DFT results

Q: What does WC give for the (010) surface of AuCuSn2 (Pnnm) (14.4 Å film)?
A: The calculated electronic band gap is 0.00 eV.

Task: estimate the GGA-PBEsol result for the Zn4MgO5(100) surface (I-4) (thickness t = 3.6 Å).
Answer: IP 6.38 eV

Task: estimate the r²SCAN result for face-centered cubic Ag.
Answer: D(E) averaged from about 0.4 eV below to about 0.4 eV above EF 0.279 states/eV per atom

Task: estimate the r²SCAN result for the (100) surface of CdZn2Te3 (I-4m2) (11.0 Å film).
Answer: calculated smallest direct gap 1.935 eV